Relaxed structures from a DFT study of the reaction SiH3CH3* → SiH2CH3* + H* on Ru/Si-terminated CsCl-type RuSi(110) precovered with 13.4 O per nm²

They can include metastable forms and reference structures, such as a clean host or a free molecule. Learned potentials proposed many of the starting structures, and made any amorphous part.

A slab (O13Ru32Si32), relaxed in rev-vdW-DF2 with the first 32 atoms held:
77
Lattice="10.1525 0 0 -3.3842 9.5719 0 0 0 25" pbc="T T F"
Ru 0.846 1.196 6
Si 3.384 1.196 6
Ru 5.922 1.196 6
Si 8.46 1.196 6
Si 0 3.59 6
Ru 2.538 3.59 6
Si 5.076 3.59 6
Ru 7.614 3.59 6
Ru -0.846 5.982 6
Si 1.692 5.982 6
Ru 4.23 5.982 6
Si 6.768 5.982 6
Si -1.692 8.375 6
Ru 0.846 8.375 6
Si 3.384 8.375 6
Ru 5.922 8.375 6
Si 0 0 8.072
Ru 2.538 0 8.072
Si 5.076 0 8.072
Ru 7.614 0 8.072
Ru -0.846 2.393 8.072
Si 1.692 2.393 8.072
Ru 4.23 2.393 8.072
Si 6.768 2.393 8.072
Si -1.692 4.786 8.072
Ru 0.846 4.786 8.072
Si 3.384 4.786 8.072
Ru 5.922 4.786 8.072
Ru -2.538 7.179 8.072
Si 0 7.179 8.072
Ru 2.538 7.179 8.072
Si 5.076 7.179 8.072
Ru 0.823 1.198 10.03
Ru 5.926 1.192 10.012
Ru 7.643 3.567 10.021
Ru -0.84 5.968 9.995
Ru 0.839 8.378 10.037
Ru 5.917 8.411 10.047
Si 8.422 1.253 10.117
Ru 2.518 3.548 10.075
Si -0.001 3.594 10.105
Si 5.128 3.622 10.148
Si 1.697 6.037 10.11
Ru 4.208 5.96 10.072
Si 6.805 6.026 10.091
Si 3.403 1.183 10.231
Si -1.608 8.413 10.216
Si 3.402 8.429 10.152
Ru 7.646 0.115 12.07
Ru -0.694 2.406 12.094
Ru 4.375 2.485 12.065
Ru 0.829 4.852 12.061
Ru 6.129 4.915 12.08
Ru 7.584 7.145 12.114
Ru 2.562 7.263 12.067
Ru 2.359 0.195 12.166
Si 6.664 9.339 12.373
Si 2.179 3.006 12.597
Si 3.938 5.352 12.714
O -0.673 4.096 12.993
O 0.846 6.634 13.041
O 2.576 9.047 13.069
O 7.766 1.886 13.15
Si 4.634 0.433 13.3
O 1.44 1.801 13.404
Si 6.59 3 13.526
O 3.108 4.125 13.54
Si -0.546 7.441 13.514
O 4.145 6.666 13.785
Si 5.734 7.241 13.782
O 5.685 8.925 13.795
O 5.34 1.857 14.032
O 0.161 8.947 14.095
Si 7.622 5.62 14.269
O 7.283 4.016 14.682
O -1.093 6.369 14.703
O 6.456 6.531 15.077
